Simulation summary

[HSE06 hybrid DFT] baddeleyite-type HfO2, (Li_i + V_Hf) complex (remark: the atom fills the vacancy): metastable (2-/3-) level relative to the valence band maximum = 1.37 eV, metastable (2-/3-) level's depth below the conduction band minimum = 4.32 eV